| Formula | System | Method | Remark | Result |
|---|---|---|---|---|
| regular Si-O bond near the interface of HfO2/nitrided SiO2 on Si(001) | 1.4 Å into the amorphous SiO2 from interface 2, the first interface of SiO2 with HfO2, total charge 0, reaction: Si-O + H2 → Si-H + H-O | r2SCAN + transition-state theory with a kT/h prefactor | one path at one site in one model; an end point may not be fully relaxed; not checked against measurements | log10 of the ZPE-corrected reverse rate constant in s⁻¹ at 125 °C 7.6; log10 of the ZPE-corrected reverse rate constant in s⁻¹ at 400 °C 10.0 |
| initially bare Ru(0001), then modified (added O: 5.3 per nm²) | recoil ejection of O from the surface, kick along the outward normal to the O atom, which has 3 O-Ru bonds to the surface and is outermost, 0.76 nm² cell at 0 K | r2SCAN molecular dynamics | this method missed its lab check on differences between elements' cohesive energies; from the kinematics of one elastic head-on hit from behind, so not a sputtering threshold | binary-collision lower limit on the He ion energy needed for the threshold recoil 8.61 eV; binary-collision lower limit on the Ne ion energy needed for the threshold recoil 5.59 eV; binary-collision lower limit on the Ar ion energy needed for the threshold recoil 6.75 eV; binary-collision lower limit on the Kr ion energy needed for the threshold recoil 10.2 eV; binary-collision lower limit on the Xe ion energy needed for the threshold recoil 14.2 eV; minimum incident electron energy to transfer the threshold recoil energy 38.7 keV |
| cubic BAs | manganese replacing boron (Mn_B), ground-state configuration in each charge state | r2SCAN | one charge would lose its carrier to a band; not checked against measurements | (+1/0) level relative to the valence band maximum -0.02 eV; ∂(ε(+1/0) − E_VBM)/∂P 4 meV/GPa; pressure dependence of the (+1/0) level depth below E_C, d(E_C − E_T)/dP -11 meV/GPa |
| the aqueous cleavage of the Si-O bond of Si(NH2)(OH)2-OSiH3 (a cluster model of silicon oxynitride) by HF2⁻ with NH4⁺ | 3 further explicit waters, etchant at 1 mol/L, its parts already together, associative path | ωB97M-V/SMD//B3LYP-D4 | this method missed its lab check; the change with temperature is unreliable; probably overstates the barrier, as another protonated group would leave first; a lower path may exist | Δ‡G at 80 °C (greatest increase from the reactants or any preceding local minimum) 57.5 kJ mol⁻¹; log10 of the per-bond transition state theory rate in s⁻¹ at 80 °C with 1 M preformed etchant complex 4.4 |